DFT results

We ran DFT (PBE) on LiBa2OsO6 (space group Fm-3m) and found that its largest site-resolved magnetic moment is 0.22 μ_B, its net magnetization is 0.00 T, its abs(P(E_F)) is 0.0 % and its energy by which FM order is favored over the best competing order is -2 meV per magnetic atom.

When CrO (space group R-3m) is calculated with HSE06 hybrid DFT, the largest site-resolved magnetic moment is 3.03 μ_B and the net magnetization is 0.00 T.

When Pb2CrOsO6 (space group R-3, rhombohedral) is calculated with r2SCAN meta-GGA, the largest site-resolved magnetic moment is 2.27 μ_B, the net magnetization is 0.00 T and the energy by which FM order is favored over the best competing order is -218 meV per magnetic atom.

We ran r2SCAN meta-GGA on Na2VO2 (space group C2/m, monoclinic) and found that its largest site-resolved magnetic moment is 1.70 μ_B, its net magnetization is 0.02 T, its abs(P(E_F)) is 8 % and its energy by which FM order is favored over the best competing order is -16.1 meV per magnetic atom.